Calculated properties

hybrid DFT (HSE06) predicts that CsYS2 (R-3m) has a formation energy of -2.0 eV atom⁻¹. r2SCAN+rVV10 predicts that orthorhombic NbMoTe4 (No. 38) has a unit cell dimension a of 3.657 Å, a b-axis lattice constant of 13.88 Å, a lattice parameter c of 6.256 Å, a ρ of 7.311 g/cm³, an average nearest-neighbor distance of 2.740 Å and a minimum first-shell coordination distance d_min of Nb of 2.780 Å. GAM gives Lu2NiO4 (Fmmm) a formation energy of -2.0 eV atom⁻¹. DFT (r2SCAN) predicts that tetragonal NbV5C4 (No. 83) has a unit cell dimension a of 5.771 Å, a lattice parameter c of 2.941 Å, a ρ of 6.706 g/cm³ and an average nearest-neighbor distance of 2.175 Å.